rev-vdW-DF2 gives CH3 adsorbed on the (111) face of rhodium after preadsorption of 1.9 C5H4CH3 groups per nm² (1.57 nm² cell) a shortest C-Rh distance (adsorbate C, surface Rh) of 2.09 Å and a length of the C–H bond in the adsorbed state of 1.10 Å.